Calculated properties

[r2SCAN+D3(BJ)] Al2Ti (I4/mmm): electronic DOS g(EF) = 0.456 states/eV per atom, avg. Fermi velocity vF = 5.971 10⁵ m/s
[DFT-PBE] Ni2PdSn (Fm-3m): electronic DOS g(EF) = 0.617 states/eV per atom, avg. Fermi velocity vF = 5.595 10⁵ m/s
[WC] Co2Zr (Fd-3m), on the lattice of TiCo2: electronic DOS g(EF) = 1.069 states/eV per atom
[DFT (LDA)] CoSb6Te2 (P-62m): electronic DOS g(EF) = 0.632 states/eV per atom
[DFT-PBE] AgTi3 (Pm-3m): electronic DOS g(EF) = 2.330 states/eV per atom, avg. Fermi velocity vF = 1.433 10⁵ m/s, Hill-averaged shear modulus GH = 28.38 GPa, Hill-averaged Young's modulus = 78.69 GPa, elastic constant C11 = 146.6 GPa, elastic constant C12 = 99.61 GPa
[DFT-PBE] Mo3N5W2 (P-6m2), +2.4% uniaxial strain along [0001] (remark: doubtful): electronic DOS g(EF) = 0.611 states/eV per atom, ΔE vs. the undeformed cell = 9.833 meV atom⁻¹
[LDA (VWN)] Br2Cr (P-3m1): electronic DOS g(EF) = 1.417 states/eV per atom, avg. Fermi velocity vF = 1.476 10⁵ m/s, spin polarization ratio near the Fermi energy = 100 %, maximum local spin moment = 3.520 μ_B
[DFT-PBEsol] Ca2MnO6Ti (P4/mmm) (remark: not the ground state): electronic DOS g(EF) = 0.073 states/eV per atom, spin polarization ratio near the Fermi energy = 99.88 %, maximum local spin moment = 2.252 μ_B
[DFT-r2SCAN] CuO6Sn2Zn (R3): electronic DOS g(EF) = 0.490 states/eV per atom, spin polarization ratio near the Fermi energy = -100 %, maximum local spin moment = 0.686 μ_B
[DFT (LDA)] Mo2AlNi (Pmm2), at 8 GPa: electronic DOS g(EF) = 1.061 states/eV per atom, avg. Fermi velocity vF = 2.438 10⁵ m/s
[DFT-PBE] AgLaO2 (P-6m2), -4.5% biaxial strain in the (0001) plane, other dimensions held: electronic DOS g(EF) = 0.034 states/eV per atom, ΔE vs. the undeformed cell = 50.17 meV atom⁻¹, average in-plane stress (σxx + σyy)/2 (tensile > 0) = -10.95 GPa
[DFT (LDA)] Mg7La (P4/mmm), +2% biaxial strain in the (001) plane: electronic DOS g(EF) = 0.573 states/eV per atom
[DFT-r2SCAN] Mn4N (Pm-3m), +2.4% biaxial strain in the (111) plane: electronic DOS g(EF) = 0.760 states/eV per atom, spin polarization ratio near the Fermi energy = 28.30 %, maximum local spin moment = 3.553 μ_B; vs lab value: unstrained Mn4N (perovskite type, Pm-3m): ordered moment 0.9 μB (for Mn, Mn(f) site, antiparallel to Mn(e))
[DFT-r2SCAN] Ir2TlPb2 (P-3m1), +2.4% uniaxial strain along [0001]: electronic DOS g(EF) = 0.320 states/eV per atom
[LAK] Al2NiRu (P4/mmm), +1.2% uniaxial strain along [001]: electronic DOS g(EF) = 0.353 states/eV per atom, avg. Fermi velocity vF = 5.159 10⁵ m/s
[BLYP] CoCu5Sn2 (Pmm2), at 2.5 GPa: electronic DOS g(EF) = 0.547 states/eV per atom
[PBE+D3] Au3CuSn4 (P-3m1), +2% biaxial strain in the (0001) plane, other dimensions held: electronic DOS g(EF) = 0.361 states/eV per atom
[DFT-r2SCAN] B1 CV: electronic DOS g(EF) = 0.540 states/eV per atom, avg. Fermi velocity vF = 4.866 10⁵ m/s
[PBE+D3(BJ)] NbSSe (R3m): electronic DOS g(EF) = 0.923 states/eV per atom, avg. Fermi velocity vF = 2.435 10⁵ m/s
[PW91] PbSiGe2 (P3m1): electronic DOS g(EF) = 0.231 states/eV per atom, avg. Fermi velocity vF = 4.162 10⁵ m/s
[DFT-r2SCAN] Ir3PtSn4 (R3): electronic DOS g(EF) = 0.424 states/eV per atom
[PBEsol+SOC] PtSi2Zn (P-3m1): electronic DOS g(EF) = 0.411 states/eV per atom, avg. Fermi velocity vF = 7.456 10⁵ m/s
[DFT-PBE] Ga2NP (P3m1), +3% biaxial strain in the (0001) plane, other dimensions held: electronic DOS g(EF) = 0.092 states/eV per atom, ΔE vs. the undeformed cell = 19.53 meV atom⁻¹, average in-plane stress (σxx + σyy)/2 (tensile > 0) = 6.112 GPa
[DFT (LDA)] AgNNa2 (P4/mmm): electronic DOS g(EF) = 0.252 states/eV per atom, avg. Fermi velocity vF = 2.361 10⁵ m/s